Computed values

Crystal, Symmetry, Case, Theory, Remark, Result
silicon in place of carbon close to where SiO2 meets the polar surfaces of the 4H polytype of SiC, -, "3.0 Å into the 4H-SiC from interface 2, the C face, (000-1), of 4H-SiC against SiO2, at a site bonded to 4 Si", r²SCAN, one site in one model; the same calculation in HSE06 missed its lab check, effective correlation energy U (charge 0) 2.78 eV; effective correlation energy U (charge -1) -0.27 eV
InGaZnO4 (space group R3m) doped with 3.1×10²¹ cm⁻³ Sb on 25% of the Zn sites, -, "crystal with Ga and Zn in separate layers, periodic array of neutral dopants, at the undoped r2SCAN lattice, site symmetry m, no spin-orbit coupling", r²SCAN, not checked against measurements; its carriers are neither clearly free nor bound, "band velocity relative to the undoped band's (corrected for the array's band folding, conduction band, at the level that one electron per dopant would reach) 0.83; spectral weight kept by the unfolded band (conduction band, at the level that one electron per dopant would reach) 63 %; share of the band on Sb (conduction band, at the level that one electron per dopant would reach) 12 %; share of the band on the replaced atom before doping (conduction band, at the level that one electron per dopant would reach) 1.9 %"
the gas-phase ion-pair formation e⁻ + GaBr → Ga⁺ + Br⁻ + e⁻, -, -, B2GP-PLYP-D3(BJ)//ωB97X-D3(BJ), not checked against measurements, thermochemical threshold energy at 0 K 6.90 eV
Cu(hfac)2 adsorbed on Cu(111), -, hfac: hexafluoroacetylacetonate, rev-vdW-DF2, -, shortest bond from adsorbate Cu to surface Cu 2.41 Å; shortest bond from adsorbate O to surface Cu 2.12 Å; longest Cu-O bond length within the adsorbate 2.23 Å; longest O-C bond length within the adsorbate 1.28 Å; longest C-C bond length within the adsorbate 1.55 Å; longest C-F bond length within the adsorbate 1.36 Å
Ge(100)-2×1 with the dangling bond of every dimer atom saturated by one Br, -, "etch step (*Ge)2(*GeBr)GeBr + Br2(g) → (*Ge)2GeBr2 + *GeBr2 (Br2 breaking the Ge-Ge dimer bond), 1.28 nm² cell", transition-state theory on HSE06-D3(BJ)//r²SCAN+rVV10 with a ωB97M-V cluster correction, r2SCAN+rVV10 missed its lab check on barriers; a lower path may exist, "log10 of the rate of crossing the barrier in s⁻¹ (from the gas at 1 Torr, per free site, 25 °C) -7.6; log10 of the rate of crossing the barrier in s⁻¹ (from the gas at 1 Torr, per free site, 250 °C) -3.5; log10 of the rate of crossing the barrier in s⁻¹ (from the gas at 1 Torr, per free site, 600 °C) -1.1; log10 of the rate constant of crossing the barrier in s⁻¹ (from the adsorbed state, 25 °C) -0.4; log10 of the rate constant of crossing the barrier in s⁻¹ (from the adsorbed state, 250 °C) 5.0"
monoclinic hafnium(IV) oxide, P2_1/c, "complex formed by interstitial nitrogen and interstitial hydrogen (N_i–H_i), charge 0, atom: Hf with 7 O at 2.11 to 2.25 Å and 1 N at 2.20 Å, 2.2 Å from the defect", r²SCAN, -, Bader charge of Hf (ground state) 2.63 e; change in the Bader charge of Hf (from the perfect crystal) -0.02 e
indium gallium zinc oxide, P2/m, "complex formed by interstitial hydrogen and a vacancy on the indium sublattice (H_i–V_In), with its cations ordered, in its lowest form at each charge", HSE06, not checked against measurements, "change in formation energy at a hydrostatic volume change of -1.5% (charge -2, Fermi level at the valence band top) 1 meV; change in formation energy at a hydrostatic volume change of +1.5% (charge -2, Fermi level at the valence band top) -14 meV; change in formation energy at -2% biaxial strain in the (001) plane (charge -2, Fermi level at the valence band top) -32 meV; change in formation energy at +2% biaxial strain in the (001) plane (charge -2, Fermi level at the valence band top) -126 meV; change in formation energy at -1% strain under uniaxial stress along [100] (charge -2, Fermi level at the valence band top) -21 meV; change in formation energy at +1% strain under uniaxial stress along [100] (charge -2, Fermi level at the valence band top) 9 meV"
"SiMe3(NHSiMe3) adsorbed on Si0.5Ge0.5(100)-(2×1), with one H on each dimer atom", -, "coverage 0.82 per nm², intact", rev-vdW-DF2//r²SCAN+rVV10, not checked against measurements; one random arrangement of the alloy, adsorption energy (negative if bound) -0.49 eV
SiO2 on relaxed Si0.75Ge0.25(001), -, O atom (bonded to 2 Si at 1.61 Å with an angle of 164°; 5.8 Å into the amorphous SiO2 from the interface) in a stack, r²SCAN ΔSCF on HSE06 geometries, atoms' shifts narrowly missed their lab check; one small model of the interface; the alloy is an ordered stand-in, core-level O 1s binding-energy shift (relative to the mean line inside the amorphous SiO2) -0.05 eV
CrB-type YGe, Cmcm, "r2SCAN structure, axes c < a < b", LAK, -, ballistic conductance per area (across the (001) plane) 0.680 ×10¹⁵ S/m²; ballistic conductance per area (across the (100) plane) 0.171 ×10¹⁵ S/m²; ballistic conductance per area (across the (010) plane) 0.273 ×10¹⁵ S/m²; ballistic conductance per area (across the (110) plane) 0.195 ×10¹⁵ S/m²; ballistic conductance per area (across the (101) plane) 0.510 ×10¹⁵ S/m²; ballistic conductance per area (across the (011) plane) 0.641 ×10¹⁵ S/m²
vacancy of B beside an adatom of H in free-standing monolayer h-BN, -, -, r²SCAN+rVV10 with spin–orbit coupling, the conduction band edge is a weakly bound state; an unsure charge correction; such values missed their lab check, transition level below conduction band (-1/-2) -0.03 eV
amorphous SiO2 with 4.1 OH/nm², -, "SiH3(NSi2H6) adsorbed, 1.45 nm² cell", r²SCAN+rVV10, one patch of a glass that a learned potential made; the slab has a lower form, shortest distance from the molecule's H to the surface's H 1.69 Å; net Bader charge of the adsorbed molecule 0.06 e
Sc–O bond cleavage in Sc(OH)2(H2O)-OSc(OH)2(H2O) (a cluster model of Sc2O3) by H2O2 in aqueous solution with the reagent's O–O bond left intact, -, "3 further explicit waters, etchant at 1 mol/L, a path on which the metal first binds the new group", ωB97M-V/C-PCM//B3LYP-D4, "this method missed its lab check; includes the metal's uptake of water; the metal may hold too few waters; forms with a further bridge, which can be much lower, were left out", "Gibbs energy of the reactant complex relative to the separated reactants (25 °C) -80.2 kJ/mol; Gibbs energy of the first transition state relative to the separated reactants (Sc-O forms, 25 °C) -61.2 kJ/mol; Gibbs energy of the first intermediate relative to the separated reactants (with the bond whole and a new group other than water on the metal, 25 °C) -91.0 kJ/mol; Gibbs energy of the second transition state relative to the separated reactants (H transfer, 25 °C) -79.9 kJ/mol; Gibbs energy of the second intermediate relative to the separated reactants (with the bond whole and a new group other than water on the metal, 25 °C) -103.8 kJ/mol; Gibbs energy of the third transition state relative to the separated reactants (Sc-O breaks, 25 °C) -58.7 kJ/mol"
aluminium nitride, -, "germanium-on-nitrogen substitution (GeN), charge 0, spin 1/2, about C1 symmetry, nucleus: Ge with 4 Al at 2.24 to 2.28 Å, part of the defect and with the most spin", DD-PBE0 on HSE06 geometries, the isotropic part lacks core polarization, isotropic ⁷³Ge hyperfine coupling a 17.3 MHz; axial ⁷³Ge hyperfine coupling b (A∥ = a + 2b) -31.9 MHz
LuPdSn, P-62m, r2SCAN structure, r²SCAN, -, ballistic conductance per area (across the (0001) plane) 0.514 ×10¹⁵ S/m²; ballistic conductance per area (across the (10-10) plane) 0.206 ×10¹⁵ S/m²; ballistic conductance per area (across the (11-20) plane) 0.200 ×10¹⁵ S/m²; ballistic conductance per area (across the (10-11) plane) 0.471 ×10¹⁵ S/m²
bare W(110), -, "C atom (bonded to 3 C and Ru; one of 2 alike) of intact adsorbed tricarbonyl(2,3-dimethylbutadiene)ruthenium, coverage 0.88 per nm²", PBEsol ΔSCF on r²SCAN+rVV10 geometries, "its lab check passed, but had no case like this; at best metastable, as a reacted form is lower; a charge-transfer final state, so the main line may lie higher", "core-level C 1s binding energy (from the Fermi level, calibrated to one measured line) 285.08 eV"
a single Cu adatom on β-Si3N4(10-10) with 4.5 NH2 and 4.5 NH per nm², -, unreacted with the surface, PBEsol, the same calculation in r2SCAN+rVV10 missed its lab check; may include a change of the surface itself, binding energy against the free atom (positive if bound) 1.14 eV
gas-phase reaction WCl5 + Si(NH2)(OSiH3)3 → W(NH2)Cl4 + SiCl(OSiH3)3, -, second reactant: a molecular model of an amino group on oxide; surface modeled: silicon oxynitride, ωB97M-V//ωB97X-D3(BJ), not checked against measurements; strong spin-orbit coupling is left out, reaction enthalpy at 298 K -56.7 kJ/mol; Gibbs energy of reaction at 100 °C and 1 bar -59.1 kJ/mol; Gibbs energy of reaction at 200 °C and 1 bar -59.5 kJ/mol; Gibbs energy of reaction at 300 °C and 1 bar -59.8 kJ/mol; Gibbs energy of reaction at 400 °C and 1 bar -60.1 kJ/mol
theta-aluminum(III) oxide, -, "complex formed by interstitial hydrogen and a magnesium-on-aluminum substitution (H_i–Mg_Al), in its lowest form at each charge", HSE06, not checked against measurements, change in formation energy at a hydrostatic volume change of -1.5% (charge 0) 129 meV; change in formation energy at a hydrostatic volume change of +1.5% (charge 0) -128 meV; change in formation energy at -2% biaxial strain in the (001) plane (charge 0) 345 meV; change in formation energy at +2% biaxial strain in the (001) plane (charge 0) -324 meV; change in formation energy at -1% strain under uniaxial stress along [100] (charge 0) 64 meV; change in formation energy at +1% strain under uniaxial stress along [100] (charge 0) -62 meV
Zn–ligand bond cleavage in Zn(N(CH3)2)* to give Zn* + N(CH3)2* on Mo(110), -, -, RPBE//rev-vdW-DF2, "the saddle has no imaginary mode on a rigid slab; the barrier may be too low, as DFT didn't follow the whole path", activation barrier from the adsorbed reactant 0.02 eV
planar-constrained hexagonal h-ZnO with 4.17% of the cations replaced by Be, -, "stress-free, one quasi-random Zn46Be2O48 cell", r²SCAN, not checked against measurements, lattice constant a 3.380 Å; lattice constant c 4.513 Å
"indium gallium oxide (amorphous, 3 In per 1 Ga)", -, "O atom (bonded to 4 In; 3.26 Å from the defect) at an O vacancy holding one H (charge +1; as H on metal; the missing O was bonded to 3 In; nearest metals In at 2.0 Å, In at 2.1 Å, In at 2.2 Å, In at 3.7 Å and In at 3.7 Å)", LAK on r²SCAN geometries, such values missed their lab check; a learned potential made the glass, quadrupole coupling C_Q of ¹⁷O 1.88 MHz
gaseous AlCl2(dmp)⁻, -, "doublet, anion of: dichloro(3-dimethylaminopropyl)aluminium", ωB97X-D3(BJ), the ion is at best metastable, highest Hirshfeld spin population on one Cl atom 0.09; Hirshfeld spin population on the 3-dimethylaminopropyl ligand 0.20
aqueous half-reaction [Sn(C2O4)(OH)2(H2O)2] + 2 e⁻ ⇌ [Sn(C2O4)(OH)2]²⁻ + 2 H2O, -, "ligand, in any protonation state: oxalate", ωB97M-V/SMD//B3LYP-D4 with 12 explicit outer waters plus a DLPNO-CCSD(T) correction found without them, the method's mean absolute error on like measurements is 0.09 V, standard reduction potential vs SHE -0.34 V